Computed values

compound, system, functional, remark, result
Rh(CH2CHCH2)2* fragmentation step giving Rh(CH2CHCH2)* + CH2CHCH2* on an Rh(100) slab, -, harmonic transition-state theory on r2SCAN+rVV10//rev-vdW-DF2, the same calculation in rev-vdW-DF2 missed its lab check on barriers, decadic logarithm of the forward rate coefficient in s⁻¹ at 200 °C 9.5; decadic logarithm of the forward rate coefficient in s⁻¹ at 300 °C 10.1; decadic logarithm of the forward rate coefficient in s⁻¹ at 400 °C 10.5; log10 of the reverse reaction rate per site in s⁻¹ at unit coverages and 300 °C 9.4
*IrH(PF3)4 → *Ir(PF3)4 + *H on Ir(111) predosed with oxygen to 5.0 atoms nm⁻², supercell area of 1.61 nm², harmonic transition-state theory on optB88-vdW//rev-vdW-DF2, the same calculation in rev-vdW-DF2 missed its lab check on clean surfaces' barriers; the saddle is mainly another motion than the bond's breaking, decadic logarithm of the forward rate coefficient in s⁻¹ at 200 °C 6.3; decadic logarithm of the forward rate coefficient in s⁻¹ at 300 °C 7.2; decadic logarithm of the forward rate coefficient in s⁻¹ at 400 °C 7.8
"Ru(hfac)* + O* → Ru* + CF3C(O)2CHC(CF3)O* over Ru(0001), hfac being hexafluoroacetylacetonate", hfac: hexafluoroacetylacetonate, harmonic transition-state theory on RPBE//rev-vdW-DF2, "the saddle is only one stage's, and another may be higher; the barrier may be far too high, as the path may not begin at the reactant's lowest pose; DFT didn't follow the whole path", log10 of the forward reaction rate per site in s⁻¹ at unit coverages and 200 °C -2.2; log10 of the forward reaction rate per site in s⁻¹ at unit coverages and 300 °C 0.4; log10 of the forward reaction rate per site in s⁻¹ at unit coverages and 400 °C 2.3; log10 of the reverse reaction rate per site in s⁻¹ at unit coverages and 300 °C 7.4